formula; symmetry; case; functional; remark; result; experiment
Cr2MoCo; #225; -; SCAN+rVV10; doubtful; computed energy gap 0.00 eV; -
L12 TiAl3; #221; +1% uniaxial strain along [110]; DFT-HSE06; -; atomic volume 15.6 Å³ per atom; -
HfPbSe3Te; #156; +0.8% biaxial strain in the (0001) plane; DFT (LDA); -; computed energy gap 0.00 eV; -
B3 BeS; -; -; rSCAN; -; computed energy gap 3.58 eV; band gap 5.5 eV
HfPt2Ga; #194; +1.5% biaxial strain in the (11-20) plane; DFT-HSE06; -; min. optical phonon freq. at Γ (imag. as negative) 59.96 cm^-1; -
InGa2AlN2As2; #6; -; r2SCAN+SOC; -; electronic DOS in a window of about ±0.2 eV centered on the Fermi energy 0.120 states/eV per atom; -
La2Sn2Te; #166; -; HSEsol+SOC; -; electronic DOS in a window of about ±0.2 eV centered on the Fermi energy 0.319 states/eV per atom; -
ZrCr2Mn; #216; -; BEEF-vdW; -; "c44 40.45 GPa; ν_VRH 0.346; longitudinal acoustic velocity (polycrystalline average) 6.012 km/s; polycrystalline shear wave velocity 2.918 km/s; Debye temperature from elastic constants 407.8 K"; -
LiScPb2O6; #146; -; DFT-PBEsol; without LO-TO splitting; ω_max(Γ) 570 cm^-1; -
InSiTe3; P-31m; +2.4% biaxial strain in the (0001) plane; HSE06+D3; -; min. optical phonon freq. at Γ (imag. as negative) 32.74 cm^-1; -
CsRbLiBi; #11; -; DFT-HSE06; -; computed energy gap 1.00 eV; -
LaSn2; #227; -; DFT-PBEsol; -; atomic volume 27.6 Å³ per atom; -